Calculated properties

Within mBJ, orthorhombic Ge2N2O (space group Cmc21, orthorhombic) (+2% uniaxial strain along [010]) (remark: doubtful) is found to have a hole mass (harmonic mean over directions) of 1.764 m_e.

Within HSE06, zincblende MgSe (+3% biaxial strain in the (001) plane) is found to have a volume of 27 Å³ per atom.

Within HISS, ScPt5As (space group P4/mmm) (remark: without LO-TO splitting) is found to have a highest zone-center phonon of 278 cm⁻¹.

tetragonal Sc2Ti2PSb (space group I4mm, tetragonal) was studied in PBEsol, where its density of states within about 0.2 eV of the Fermi level equals 1.010 states/eV per atom.

Within HSE06, trigonal Ba3ScCo2O9 (space group P-3m1, trigonal) (remark: doubtful: the run may have ended in a false, metastable or unconverged electronic or spin state) is found to have a largest spin moment on one atom of 1.227 μB.

Within HSE06, rhombohedral CdHg2ZnTe4 (space group R3m, rhombohedral) is found to have a calculated band gap of 0.0 eV.

tetragonal Mg3Cu4Ga (space group I4/mmm, tetragonal) was studied in PET-OMat-S (machine-learned potential), where its formation energy equals -0.1 eV per atom.

Ta3Ag (space group Pm-3n) was studied in LDA, where its density of states within about 0.2 eV of the Fermi level equals 1.377 states/eV per atom.

monoclinic La4IrRh3Au2 (space group Cm, monoclinic) (+0.75% uniaxial strain along [100]) was studied in r2SCAN, where its density of states within about 0.2 eV of the Fermi level equals 0.658 states/eV per atom, its energy relative to the unstrained cell equals 0.275 meV/atom and its uniaxial stress, positive in tension equals 0.469 GPa.

monoclinic NiPtAg4Cu10 (space group Pm, monoclinic) (-3% uniaxial strain along [001]) was studied in HSE06, where its calculated band gap equals 0.0 eV.

Within HSE06+D3(BJ), triclinic C4H12F4O2Se2Sn2 (space group P-1, triclinic) (at 2 GPa) is found to have a calculated smallest direct gap of 4.881 eV.

tetragonal FeNiPt6 (space group I4/mmm, tetragonal) was studied in r2SCAN, where its volume equals 14 Å³ per atom.